compound	symmetry	case	theory	result
La-Rh-Ag compound La₂Rh₃Ag	No. 166	-	DFT-r2SCAN	calculated density 9.882 g/cm3; mean NN distance 2.856 angstrom; lattice parameter along the a axis 5.564 angstrom; unit-cell edge length c 13.06 angstrom; avg. NN distance at the Ag site (6 neighbors) 2.705 angstrom
Ge2SiN4	Fd-3m	-1.5% biaxial strain in the (001) plane	DFT-PBEsol	calculated density 5.901 g/cm3; mean NN distance 1.838 angstrom; shortest bond length from N to its first coordination sphere 1.786 angstrom; maximum first-shell bond length around nitrogen 2.003 angstrom; strain perpendicular to the (001) plane 1.173 %
Ga-Al-Bi compound GaAlBi₂	No. 39	-	DFT-PBEsol	calculated density 6.701 g/cm3; mean NN distance 2.742 angstrom; lattice parameter along the a axis 8.997 angstrom; length of lattice vector b 8.976 angstrom; unit-cell edge length c 12.63 angstrom
OsSb6O12	R-3	-	r2SCAN+D3(BJ)	calculated density 6.534 g/cm3; mean NN distance 1.973 angstrom
HfMo₂Se₄Te₂	No. 156	-	r2SCAN+rVV10	calculated density 7.112 g/cm3; mean NN distance 2.646 angstrom; lattice parameter along the a axis 3.504 angstrom; unit-cell edge length c 20.68 angstrom; avg. NN distance at the Hf site (6 neighbors) 2.644 angstrom
Pb₂B₂SiO₇	No. 113	-	DFT-r2SCAN	calculated density 6.892 g/cm3; mean NN distance 1.670 angstrom; lattice parameter along the a axis 7.238 angstrom; unit-cell edge length c 5.300 angstrom; avg. NN distance at the Pb site (8 neighbors) 2.626 angstrom
PdGeSi	No. 129	-	DFT-r2SCAN	calculated density 6.844 g/cm3; mean NN distance 2.521 angstrom; lattice parameter along the a axis 4.245 angstrom; unit-cell edge length c 5.578 angstrom; avg. NN distance at the Ge site (4 neighbors) 2.603 angstrom
Ru-Ir compound Ru₇Ir	No. 123	-	DFT-PBEsol	calculated density 13.42 g/cm3; mean NN distance 2.639 angstrom; lattice parameter along the a axis 4.543 angstrom; unit-cell edge length c 5.395 angstrom; average Ru-site bond length (first coordination sphere) 2.735 angstrom
Ga3BiTe2	I4/mmm	-	DFT-r2SCAN	calculated density 7.295 g/cm3; mean NN distance 2.883 angstrom; lattice parameter along the a axis 4.171 angstrom; unit-cell edge length c 17.62 angstrom; avg. NN distance at the Ga site (6 neighbors) 2.945 angstrom
MnRuRhGe (manganese ruthenium rhodium germanide)	No. 216	-2% biaxial strain parallel to (001)	DFT-PBEsol	calculated density 10.56 g/cm3; mean NN distance 2.569 angstrom; shortest bond length from Ru to its first coordination sphere 2.569 angstrom; maximum first-shell bond length around ruthenium 2.569 angstrom; strain perpendicular to the (001) plane 2.470 %
BaSrRhPb	R3m	-	DFT-r2SCAN	calculated density 5.427 g/cm3; mean NN distance 3.059 angstrom; lattice parameter along the a axis 4.716 angstrom; unit-cell edge length c 25.50 angstrom; avg. NN distance at the Pb site (3 neighbors) 2.725 angstrom
Co₆BSn₂	No. 189	-	DFT-PBEsol	calculated density 9.210 g/cm3; mean NN distance 2.259 angstrom; lattice parameter along the a axis 6.611 angstrom; unit-cell edge length c 2.866 angstrom; avg. NN distance at the Sn site (11 neighbors) 2.653 angstrom